Simulation summary

| compound | system | theory | remark | result |
|---|---|---|---|---|
| gaseous Co(CO)(PH3) | name: carbonyl(phosphine)cobalt | ωB97M-V//ωB97X-D3(BJ) | not checked against measurements | adiabatic ionization energy 5.89 eV |
| gaseous NbI5 | name: niobium pentaiodide | PBE0-D3(BJ)//ωB97X-D3(BJ) | not checked against measurements | ionization energy (adiabatic, cation rearranged) 8.02 eV; adiabatic electron affinity (AEA) 3.48 eV |
| gaseous RhMeF | name: fluoro(methyl)rhodium | B2GP-PLYP-D3(BJ)//ωB97X-D3(BJ) | not checked against measurements | adiabatic ionization energy 9.00 eV; adiabatic electron affinity (AEA) 2.08 eV; E(neutral) − E(anion) at the anion's equilibrium geometry 2.51 eV |
| gaseous InH3(OMe2) | name: (dimethyl ether)trihydridoindium | ωB97M-V//ωB97X-D3(BJ) | not checked against measurements; DFT may falsely share the charge between the ion's pieces | ionization energy (adiabatic, cation rearranged) 8.57 eV |